Computed values

compound, system, theory, remark, result
Si-O bond-breaking step in the wet etch of Si(CH3)(OH)2-OSiH3 (low-k organosilicate glass cluster model) by aqueous HF with HCl, "associative mechanism, not the lowest pathway located, 3 additional explicit waters, preformed etchant complex at 1 mol/L", LC-ωPBE-D3(BJ)/SMD//B3LYP-D4, this method missed its lab check, "overall free-energy barrier ΔG‡ (25 °C, largest climb from the reactants or any earlier minimum) 63.7 kJ/mol"
bare Au(111) surface, "ordered monolayer of the thiol C2H6S (R-SH → RS* + ½ H2, R = ethyl), 2-molecule cell, 3.92 molecules/nm²", BEEF-vdW on rev-vdW-DF2 geometries, not checked against measurements; without the herringbone reconstruction, bare-surface work function Φ0 5.39 eV
amorphous In-Ga oxide (In:Ga = 1:1), "O atom (bonded to 2 In and 1 Ga; to 3 In and 1 Ga without the defect; 3.78 Å from the defect) at interstitial H (charge -1; as a hydroxyl; nearest metals Ga at 2.4 Å, In at 2.6 Å, In at 2.7 Å, Ga at 2.8 Å and Ga at 2.9 Å)", r2SCAN, "not checked against measurements; a learned potential made the glass; the structure isn't a minimum in HSE06; metals trap two of the electrons, and in HSE06 such forms are almost never as stable as charge +1; includes a lasting rearrangement of the glass; without the cell's charged background, about 0.2 eV higher per unit of positive charge; with the core hole its sign may differ", "initial-state contribution to the O 1s binding energy shift from the average over O atoms in the defect-free film -0.37 eV; ΔEB(O 1s, initial state) with respect to the same site in the defect-free cell -0.53 eV"
perovskite SrHfO3 with 1 Al for Hf and 1 Nb for Hf in 8 formula units, "lowest arrangement found, stress-free, space group P-1, pseudocubic axes a ≤ b ≤ c", PBEsol on r2SCAN+rVV10 geometries, this method missed its lab check, a-axis high-frequency permittivity ε∞ 4.54; b-axis optical permittivity 4.53; ε∞ along c 4.54
(110)-oriented SrTiO3/LaScO3 perovskite superlattice, "P21 structure at zero stress, 1 + 1 cation planes per period, a ≤ b (pseudocubic)", PBEsol on r2SCAN+rVV10 geometries, this method missed its lab check, a-axis high-frequency permittivity ε∞ 5.33; b-axis optical permittivity 5.47; ε∞ along c 5.29
amorphous SiO2 with 4.1 OH/nm², "MoO2Cl2 adsorbed on a full inhibitor layer of benzotriazole (bound by benzotriazole + OH* → C6H4N3* + H2O; 2.1 per nm²), less one molecule per cell,, A = 1.45 nm² per cell", rev-vdW-DF2//r2SCAN+rVV10, not checked against measurements; a better pose may have been missed; one patch of a glass that a learned potential made; the reference layer relaxed to a lower form; the slab has a lower form, "energy of molecular adsorption, with negative values meaning bound -0.60 eV"
the gas-phase reaction WOI → WI + O, -, PBE0-D3(BJ), not checked against measurements, ΔrH(298 K) 694.7 kJ/mol; entropy change of the reaction at 298 K and 1 bar 118 J/(mol K)
Cl + Ag system (two neutral atoms in free space), "lowest electronic state found, head-on collision, vs. center-of-mass energy", scalar-relativistic LDA, not checked against measurements, distance of closest approach at 1 eV 1.677 Å; distance of closest approach at 3 eV 1.614 Å; distance of closest approach at 10 eV 1.470 Å; distance of closest approach at 30 eV 1.270 Å; distance of closest approach at 100 eV 1.015 Å; distance of closest approach at 300 eV 0.797 Å